Computed values

## C49 zirconium disilicide
LAK results
remark: not checked against measurements
product ρλ of resistivity and mean free path (constant mean free path, along a): 22.1 ×10⁻¹⁶ Ω m²
product ρλ of resistivity and mean free path (constant mean free path, along b): 42.5 ×10⁻¹⁶ Ω m²
product ρλ of resistivity and mean free path (constant mean free path, along c): 18.2 ×10⁻¹⁶ Ω m²
product ρλ of resistivity and mean free path (constant mean free path, averaged over directions): 24.2 ×10⁻¹⁶ Ω m²

## auricupride (AuCu3)
r2SCAN meta-GGA results
remark: not checked against measurements
product ρλ of resistivity and mean free path (constant mean free path): 9.21 ×10⁻¹⁶ Ω m²